Computed values

According to DFT-r2SCAN, AcPtGeO6 (P312) has a magnetic moment of 0.1 μB per atom. According to DFT-r2SCAN, La2Au3InAl4 (P-4m2) has a wavelength (dip in reflectance) of 600 nm and a reflectance (dip in reflectance) of 49 %.